DFT results

compound	system	method	remark	result
single germanium atom substituted into the ruthenium lattice 2.3 Å beneath the (10-11) face	-	r2SCAN+rVV10 on rescaled rev-vdW-DF2 geometries	the same calculation in rev-vdW-DF2 missed its lab check on pure metals	substitution energy of Ge for Ru relative to bulk Ge and bulk Ru 0.36 eV; E_segr from a like site at 4.4 Å depth to this site (negative if exothermic) 0.18 eV
Si-terminated C54 TiSi2(111) slab with Ge substituted at one Si site 0.6 Å below the surface	axes a < b < c	r2SCAN+rVV10 on rescaled rev-vdW-DF2 geometries	the same calculation in rev-vdW-DF2 missed its lab check on pure metals; the clean surface is partly reconstructed	substitution energy of Ge for Si relative to bulk Ge and bulk Si -0.09 eV; E_segr from a like site at 4.4 Å depth to this site (negative if exothermic) -0.38 eV
single tin atom substituted into the molybdenum lattice 2.1 Å beneath the (110) face	-	r2SCAN+rVV10 on rescaled rev-vdW-DF2 geometries	the same calculation in rev-vdW-DF2 missed its lab check on pure metals	E_f(Sn_Mo) with μ_Sn from solid α-Sn and μ_Mo from solid Mo 0.79 eV; E_segr from a like site at 4.4 Å depth to this site (negative if exothermic) 0.24 eV
hafnium in place of an ruthenium atom in amorphous Ru50Ta50	mean over sites	RPBE on r2SCAN geometries	not checked against measurements; a learned potential made the glass; only 2 sites gave a value	ΔE_sub, reference: bulk Hf, bulk Ru 0.54 eV
Ru/Si-terminated CsCl-type RuSi(110) with one Ru atom replaced by Ta at a depth of 2.2 Å	-	BEEF-vdW on rescaled rev-vdW-DF2 geometries	the same calculation in rev-vdW-DF2 missed its lab check on pure metals	substitution energy of Ta for Ru relative to bulk Ta and bulk Ru 1.56 eV; E_segr from a like site at 4.2 Å depth to this site (negative if exothermic) -0.40 eV
P_Rh in RhAl(110) (Al/Rh-terminated, site depth 2.3 Å)	P relaxes off the site	rev-vdW-DF2	this method missed its lab check on pure metals; metastable, as a structure with a displaced host atom lies lower	ΔE_sub (P from PH3(g) − 3/2 H2(g), Rh to Rh(s)) 2.33 eV; E_segr from a like site at 4.3 Å depth to this site (negative if exothermic) -0.83 eV
As in place of one Ni atom 1.7 Å below the Ni/Si-terminated NiSi(111) surface	axes b < a < c	r2SCAN+rVV10 on rescaled rev-vdW-DF2 geometries	the same calculation in rev-vdW-DF2 missed its lab check on pure metals; metastable, as the impurity lies over 1 eV lower away from the site	substitution energy ΔE_sub (As source: AsH3 gas minus 3/2 H2, Ni sink: bulk ferromagnetic Ni) 2.09 eV
Ru in place of one Ir atom in the top plane of the stepped Ir(211) surface	-	RPBE on rescaled rev-vdW-DF2 geometries	the same calculation in rev-vdW-DF2 missed its lab check on pure metals	substitution energy of Ru for Ir relative to bulk Ru and bulk Ir 0.13 eV; E_segr from a like site at 4.6 Å depth to this site (negative if exothermic) 0.30 eV
Zn in place of one Ru atom 4.3 Å below the Al-terminated RuAl(100) surface	-	BEEF-vdW on rescaled rev-vdW-DF2 geometries	the same calculation in rev-vdW-DF2 missed its lab check on pure metals	substitution energy of Zn for Ru relative to bulk Zn and bulk Ru 0.46 eV
Hf_Rh substitutional defect 0.8 Å beneath the Si-terminated MnP-type RhSi(011) surface	axes b < a < c	rev-vdW-DF2	this method missed its lab check on pure metals; metastable, as a structure with a displaced host atom lies lower	substitution energy of Hf for Rh relative to bulk Hf and bulk Rh 1.34 eV; E_segr from a like site at 3.3 Å depth to this site (negative if exothermic) 0.25 eV
Sc-terminated ScSi(010) with one Si atom 5.4 Å below the surface replaced by N	axes c < a < b, N relaxes off the site	rev-vdW-DF2	this method missed its lab check on pure metals	ΔE_sub (N from NH3(g) − 3/2 H2(g), Si to Si(s)) 1.56 eV
Pt in place of one Cu atom 2.1 Å below the Cu(111) surface	-	r2SCAN+rVV10 on rescaled rev-vdW-DF2 geometries	the same calculation in rev-vdW-DF2 missed its lab check on pure metals	substitution energy of Pt for Cu relative to bulk Pt and bulk Cu -0.51 eV; E_segr from a like site at 4.1 Å depth to this site (negative if exothermic) 0.15 eV
Cu-substituted NiSi2(111) (Si-terminated, one Si → Cu, site depth 1.4 Å)	-	BEEF-vdW on rescaled rev-vdW-DF2 geometries	the same calculation in rev-vdW-DF2 missed its lab check on pure metals	substitution energy of Cu for Si relative to bulk Cu and bulk Si 0.22 eV; E_segr from a like site at 4.6 Å depth to this site (negative if exothermic) 0.44 eV
O in place of one Rh atom in the top plane of the Rh(110) surface	O relaxes off the site	RPBE on rescaled rev-vdW-DF2 geometries	the same calculation in rev-vdW-DF2 missed its lab check on pure metals	substitution energy of O for Rh (O referenced to gas-phase H2O minus H2, Rh to solid Rh) 1.40 eV; E_segr from a like site at 5.2 Å depth to this site (negative if exothermic) -2.34 eV
Ni in place of one Si atom 2.5 Å below the Si-terminated tetragonal MoSi2(112) surface	-	RPBE on rescaled rev-vdW-DF2 geometries	the same calculation in rev-vdW-DF2 missed its lab check on pure metals	energy of substituting an atom from ferromagnetic solid nickel for silicon, with the removed atom going to solid silicon 1.15 eV; E_segr from a like site at 4.4 Å depth to this site (negative if exothermic) -0.56 eV
S_Cu defect 1.0 Å beneath the Al-terminated (001) surface of θ-CuAl2	S relaxes off the site	BEEF-vdW on rescaled rev-vdW-DF2 geometries	the same calculation in rev-vdW-DF2 missed its lab check on pure metals	substitution energy of S for Cu (S referenced to gas-phase H2S minus H2, Cu to solid Cu) -0.99 eV
As_Co in CoAl(110) (Al/Co-terminated, site depth 4.1 Å)	-	BEEF-vdW on rescaled rev-vdW-DF2 geometries	the same calculation in rev-vdW-DF2 missed its lab check on pure metals	substitution energy ΔE_sub (As source: AsH3 gas minus 3/2 H2, Co sink: bulk ferromagnetic Co) 2.36 eV
Si in place of one Al atom 4.7 Å below the Al(111) surface	-	RPBE on rescaled rev-vdW-DF2 geometries	the same calculation in rev-vdW-DF2 missed its lab check on pure metals	substitution energy of Si for Al relative to bulk Si and bulk Al 0.48 eV
gold in place of an zirconium atom in amorphous Ni50Zr50	mean over sites	PBEsol on r2SCAN geometries	not checked against measurements; a learned potential made the glass; only 2 sites gave a value	ΔE_sub, reference: bulk Au, bulk Zr -0.45 eV
(112) slab of tetragonal WSi2 with one Sn atom substituted at the W site 3.1 Å below its Si-terminated surface	-	BEEF-vdW on rescaled rev-vdW-DF2 geometries	the same calculation in rev-vdW-DF2 missed its lab check on pure metals; metastable, as a structure with a displaced host atom lies lower	E_f(Sn_W) with μ_Sn from solid α-Sn and μ_W from solid W 3.94 eV; E_segr from a like site at 5.1 Å depth to this site (negative if exothermic) -0.72 eV
Al-terminated Al3Ti(110) with one Ti atom 1.3 Å below the surface replaced by N	N relaxes off the site	r2SCAN+rVV10 on rescaled rev-vdW-DF2 geometries	the same calculation in rev-vdW-DF2 missed its lab check on pure metals; metastable, as a structure with a displaced host atom lies lower	ΔE_sub (N from NH3(g) − 3/2 H2(g), Ti to Ti(s)) 2.58 eV; E_segr from a like site at 4.0 Å depth to this site (negative if exothermic) 0.11 eV
Ru in place of one Co atom 4.3 Å below the Co/Si-terminated CoSi(100) surface	-	RPBE on rescaled rev-vdW-DF2 geometries	the same calculation in rev-vdW-DF2 missed its lab check on pure metals; the clean slab may be magnetic	Ru-on-Co substitutional formation energy E_form with chemical potentials from the elemental solids (Co ferromagnetic) 0.23 eV
Cl in place of one Ti atom 4.2 Å below the TiN(100) surface	-	BEEF-vdW on rescaled rev-vdW-DF2 geometries	the same calculation in rev-vdW-DF2 missed its lab check on pure metals; run without spin, though it may be magnetic	incorporation energy of Cl in place of Ti (Cl supplied by gaseous HCl minus ½ H2, displaced atom going to crystalline Ti) 8.62 eV
Si-terminated Mo3Si(110) with one Mo atom 4.1 Å below the surface replaced by Al	-	RPBE on rescaled rev-vdW-DF2 geometries	the same calculation in rev-vdW-DF2 missed its lab check on pure metals	substitution energy of Al for Mo relative to bulk Al and bulk Mo 0.71 eV
H in place of one Ni atom 4.2 Å below the Al/Ni-terminated NiAl(110) surface	H sits at the side of the vacancy, whose formation is included	rev-vdW-DF2	this method missed its lab check on pure metals	substitution energy (H taken from gaseous ½ H2, Ni returned to ferromagnetic solid Ni) 1.40 eV
substitutional Ru on the Ni site 0.7 Å below the Ni-terminated δ-Ni2Si(100) surface	axes b < a < c	BEEF-vdW on rescaled rev-vdW-DF2 geometries	the same calculation in rev-vdW-DF2 missed its lab check on pure metals; the clean slab may be magnetic	Ru-on-Ni substitutional formation energy E_form with chemical potentials from the elemental solids (Ni ferromagnetic) 0.66 eV
ruthenium in place of an tantalum atom in amorphous Ta36Si14N50	mean over sites	r²SCAN	not checked against measurements; a learned potential made the glass; only 1 site gave a value	ΔE_sub, reference: bulk Ru, bulk Ta 0.80 eV
Ga in place of one Co atom 3.8 Å below the Si-terminated CoSi2(111) surface	-	RPBE on rescaled rev-vdW-DF2 geometries	the same calculation in rev-vdW-DF2 missed its lab check on pure metals; the thin clean slab is slightly more stable with its upper planes slid	substitution energy ΔE_sub (Ga source: GaH3 gas minus 3/2 H2, Co sink: bulk ferromagnetic Co) 1.13 eV
B in place of one Ta atom 2.2 Å below the Ta(110) surface	-	RPBE on rescaled rev-vdW-DF2 geometries	the same calculation in rev-vdW-DF2 missed its lab check on pure metals; a host atom moved far off its site	ΔE_sub (B from BH3(g) − 3/2 H2(g), Ta to Ta(s)) 0.28 eV; E_segr from a like site at 4.6 Å depth to this site (negative if exothermic) -0.66 eV
single carbon atom substituted into the niobium lattice 4.6 Å beneath the (110) face	C relaxes off the site	RPBE on rescaled rev-vdW-DF2 geometries	the same calculation in rev-vdW-DF2 missed its lab check on pure metals	substitutional defect formation energy (μ_C from gaseous CH4 minus 2 H2, μ_Nb from bulk solid Nb) 3.22 eV
ruthenium in place of an tungsten atom in amorphous W4N	mean over sites	r²SCAN	not checked against measurements; a learned potential made the glass	ΔE_sub, reference: bulk Ru, bulk W -0.16 eV
Si on Ti's site in amorphous Ti42Si8N50	mean over sites	PBEsol on r2SCAN geometries	not checked against measurements; a learned potential made the glass	ΔE_sub, reference: bulk Si, bulk Ti 1.90 eV